When BaBiCaO6Sn [F-43m] (under 12 GPa pressure) is calculated with DFT-LDA, the cell volume per atom is 13.4 Å³ per atom.
When S6Sn2Ta [R-3] is calculated with r²SCAN+rVV10, the cell volume per atom is 22.7 Å³ per atom.